Simulation summary

monoclinic Hf5MoN6 (C2/m) was studied in PBEsol, where its shear modulus equals 153 GPa and its Young's modulus equals 392 GPa.
The (301) surface of Pd6CuZn2 (P42/mnm) was studied in r2SCAN, where its work function equals 4.91 eV.
Within PBEsol, monoclinic Hf15RuGe16 (Cm) is found to have a density of 11.58 g/cm³, an energy above competing phases of 69 meV/atom and a states at Fermi level of 0.39 per eV per atom.
Within HSE06, tetragonal Cu2BeSnTe4 (I-4) is found to have a computed least direct gap of 0.98 eV.